DFT results

bare Ni(111), ordered monolayer of the phosphonic acid C6H7O3P (R-PO(OH)2 → RPO3* + H2, R = phenyl), 4.81 molecules per nm², 2 per cell / rev-vdW-DF2 (remark: this kind of calculation missed its lab check; such tilts were far too large) / average tail tilt angle from the surface normal 9 deg
bare tetragonal SrTiO3(001), TiO2-ended, ordered monolayer of the phosphonic acid C4H11O3P (R-PO(OH)2 → RPO3H* + H*, R = butyl, H* on a surface anion), 2.2 molecules per nm², 2 per cell / rev-vdW-DF2 (remark: this kind of calculation missed its lab check; such tilts were far too large) / average tail tilt angle from the surface normal 64 deg
unmodified copper (100), ordered monolayer of the carboxylic acid C12H22O2 (R-COOH → RCOO* + ½ H2, R = undec-10-enyl), 5.26 molecules per nm², 2 per cell / rev-vdW-DF2 (remark: this kind of calculation missed its lab check; such tilts were far too large) / average tail tilt angle from the surface normal 32 deg
clean wurtzite ZnO(101̄0) slab, ordered monolayer of the amine C18H39N (R-NH2 → RNH2*, R = octadecyl), 3.98 molecules per nm², 2 per cell / rev-vdW-DF2 (remark: this kind of calculation missed its lab check; such tilts were far too large) / average tail tilt angle from the surface normal 47 deg